Q: What does HSE06 give for B_Si–H complex near the SiO2/Si(001) interface (model 3) (Si side of interface 1, d = 3.5 Å) (remark: one site in one model; not checked against measurements)?
A: The ΔE_rxn for passivation (ref. molecular H2, EF at Si midgap, neg. = exothermic) is 0.03 eV.

Q: What does r2SCAN give for oxygen vacancy with incorporated hydrogen near the interface between amorphous Al2O3 and the amorphous InGaZnO4 beneath it (2.0 Å into the a-Al2O3 from interface 1) (remark: one site in one model; the defect moves or rebonds away from this site; a lower structure may be missing; the passivant doesn't stay bonded at the defect; includes a wider rearrangement of the stack; its depth differs with its charge; not checked against measurements)?
A: The energy of reaction for passivation, atoms referenced to H2 molecules, Fermi energy at midgap of a-InGaZnO4 (negative = exothermic) is -1.55 eV.

Q: What does r2SCAN give for As on Ga's site with added H near the interface of Al2O3 on As-terminated In0.5Ga0.5As(001) (5.5 Å deep in In0.5Ga0.5As, interface 1, top As-terminated In0.5Ga0.5As(001)/Al2O3 interface) (remark: one site in one model; the passivant doesn't stay bonded at the defect; not checked against measurements)?
A: The passivation reaction energy relative to H2 molecules, with the Fermi level at In0.5Ga0.5As midgap (negative if exothermic) is 0.30 eV.

Q: What does r2SCAN give for a Si vacancy with added 2 H near the interface of nitrided SiO2 on 4H-SiC(11-20) (d = 2.2 Å into 4H-SiC from interface 1) (remark: one site in one model; the defect moves or rebonds away from this site; includes a wider rearrangement of the stack; not checked against measurements)?
A: The ΔEr for passivation at EF = (Ec + Ev)/2 of 4H-SiC (atoms exchanged with H2 molecules, negative = exothermic) is -3.38 eV.

Task: estimate the HISS result for a Ga vacancy with added 3 H near the interface of amorphous SiO2 on amorphous InGaZnO4 (2.6 Å into the a-InGaZnO4 from interface 1) (remark: one site in one model; includes a wider rearrangement of the stack; not checked against measurements).
Answer: energy of reaction for passivation, atoms referenced to H2 molecules, Fermi energy at midgap of a-InGaZnO4 (negative = exothermic) -7.43 eV

Q: What does HSE06 give for C on N's site with added H near the interface of pseudomorphic Al0.25Ga0.75N on GaN(0001) (3.6 Å into the Al0.25Ga0.75N from interface 1, the Ga face, (0001), of GaN against Al0.25Ga0.75N) (remark: one site in one model; not checked against measurements)?
A: The passivation reaction energy relative to H2 molecules, with the Fermi level at GaN midgap (negative if exothermic) is -0.46 eV.

Q: What does HISS give for Si on Ga's site with added H near the interface of Si3N4 on the polar faces of GaN (distance from interface 1 3.3 Å, within GaN, (0001) Ga-face in contact with Si3N4) (remark: one site in one model; the passivant doesn't stay bonded at the defect; not checked against measurements)?
A: The passivation reaction energy relative to H2 molecules, with the Fermi level at GaN midgap (negative if exothermic) is 0.44 eV.

Task: estimate the r2SCAN result for Si on Ga's site with added H near the interface of Al2O3 on Al0.25Ga0.75N(0001) (distance from interface 1 3.4 Å, within Al0.25Ga0.75N, (0001) Ga-face in contact with Al2O3) (remark: one site in one model; the passivant doesn't stay bonded at the defect; not checked against measurements).
Answer: passivation reaction energy relative to H2 molecules, with the Fermi level at Al0.25Ga0.75N midgap (negative if exothermic) 1.32 eV

Task: estimate the HSE06 result for F on N's site with added H near the interface of Al2O3 on GaN(0001) (6.2 Å into the GaN from interface 1, the Ga face, (0001), of GaN against Al2O3) (remark: one site in one model; not checked against measurements).
Answer: passivation reaction energy relative to H2 molecules, with the Fermi level at GaN midgap (negative if exothermic) 0.89 eV

Task: estimate the HISS result for a silicon vacancy with 2 added hydrogen atoms near the interface of HfSiO4 on silicon(001) (3.1 Å beneath the top (001) surface of Si in contact with HfSiO4, interface 1) (remark: one site in one model; includes a wider rearrangement of the stack; the defect moves or rebonds away from this site; not checked against measurements).
Answer: ΔE_rxn for passivation (ref. molecular H2, EF at Si midgap, neg. = exothermic) -0.62 eV

Q: What does HSE06 give for a near-interface O vacancy complexed with 2 H atoms at a-SiO2/β-Ga2O3(-201) (distance into β-Ga2O3 from interface 1: 1.0 Å) (remark: one site in one model; the passivant doesn't stay bonded at the defect; includes a wider rearrangement of the stack; not checked against measurements)?
A: The passivation reaction energy (negative if exothermic) exchanging atoms with H2 molecules (Fermi level at mid-gap of β-Ga2O3) is -1.06 eV.

Q: What does r2SCAN give for an N vacancy with added 2 H near the interface of Si3N4 on the polar faces of Al0.25Ga0.75N (1.4 Å into the Al0.25Ga0.75N from interface 1, the metal face, (0001), of Al0.25Ga0.75N against Si3N4) (remark: one site in one model; the passivant doesn't stay bonded at the defect; its depth differs with its charge; not checked against measurements)?
A: The passivation reaction energy relative to H2 molecules, with the Fermi level at Al0.25Ga0.75N midgap (negative if exothermic) is 0.08 eV.

Task: estimate the HISS result for a Si vacancy with added 4 H near the interface of pseudomorphic Si0.75Ge0.25 on Si(001) (Si0.75Ge0.25 side of interface 1, d = 3.4 Å) (remark: one site in one model; a nearby site is lower; a lower state of another sort isn't counted; not checked against measurements).
Answer: passivation reaction energy relative to H2 molecules, with the Fermi level at Si0.75Ge0.25 midgap (negative if exothermic) -3.60 eV

Q: What does HISS give for Mg on Ga's site with added H near the interface of amorphous Al2O3 on β-Ga2O3(-201) (distance into β-Ga2O3 from interface 1: 2.2 Å) (remark: one site in one model; its depth differs with its charge; not checked against measurements)?
A: The passivation reaction energy (negative if exothermic) exchanging atoms with H2 molecules (Fermi level at mid-gap of β-Ga2O3) is -1.74 eV.

Q: What does HISS give for O vacancy decorated with 2 H atoms near the amorphous ZrO2/amorphous Al2O3 interface (0.1 Å into the a-Al2O3 from interface 1) (remark: one site in one model; the defect moves or rebonds away from this site; a lower structure may be missing; the passivant doesn't stay bonded at the defect; its depth differs with its charge; not checked against measurements)?
A: The energy of reaction for passivation, atoms referenced to H2 molecules, Fermi energy at midgap of a-ZrO2 (negative = exothermic) is -0.84 eV.

Q: What does r2SCAN give for an O-vacancy–2H complex near the interface of an orthorhombic Hf0.5Zr0.5O2(100) layer on amorphous SiO2 (0.6 Å into the a-SiO2 from interface 1) (remark: one site in one model; includes a wider rearrangement of the stack; not checked against measurements)?
A: The ΔEr of passivation by H2 gas (ΔEr < 0 exothermic), EF = midgap of orthorhombic Hf0.5Zr0.5O2 is 0.14 eV.

Task: estimate the HSE06 result for a Si dangling bond (backed by two Si and one Ge) with added H near the interface of SiO2 on Si0.5Ge0.5(001) strained to Si (0.8 Å into the Si0.5Ge0.5 from interface 2) (remark: one site in one model; a lower structure may be missing; this method missed its lab check).
Answer: passivation reaction energy relative to H2 molecules, with the Fermi level at Si0.5Ge0.5 midgap (negative if exothermic) -1.11 eV

Q: What does HSE06 give for oxygen vacancy with incorporated hydrogen near the interface between amorphous HfO2 and the amorphous SiO2 beneath it (2.7 Å into the a-HfO2 from interface 1) (remark: one site in one model; includes a wider rearrangement of the stack; a lower structure may be missing; not checked against measurements)?
A: The energy of reaction for passivation, atoms referenced to H2 molecules, Fermi energy at midgap of a-HfO2 (negative = exothermic) is 0.02 eV.

Task: estimate the HISS result for a Ge dangling bond (backed by three Ge) with added H near the interface of GeO2 on Ge(001) (0.8 Å into the Ge from interface 1) (remark: one site in one model; a lower structure may be missing; not checked against measurements).
Answer: ΔE_rxn for passivation (ref. molecular H2, EF at Ge midgap, neg. = exothermic) -0.74 eV

Q: What does r2SCAN give for N on O's site with added H near the interface of amorphous Al2O3 on bixbyite In2O3(001) (2.5 Å into the bixbyite In2O3 from interface 1) (remark: one site in one model; includes a wider rearrangement of the stack; an unsure charge correction; the passivant doesn't stay bonded at the defect; its depth differs with its charge; not checked against measurements)?
A: The reaction energy ΔE for passivation with a reservoir of H2 molecules and the Fermi level in the middle of the bixbyite In2O3 band gap (exothermic if ΔE < 0) is -1.45 eV.

Task: estimate the HISS result for P on Si's site with added H near the interface of pseudomorphic Si0.5Ge0.5 on Si(001) (Si side of interface 1, d = 3.4 Å) (remark: one site in one model; the passivant doesn't stay bonded at the defect; its depth differs with its charge; not checked against measurements).
Answer: passivation reaction energy relative to H2 molecules, with the Fermi level at Si0.5Ge0.5 midgap (negative if exothermic) 1.11 eV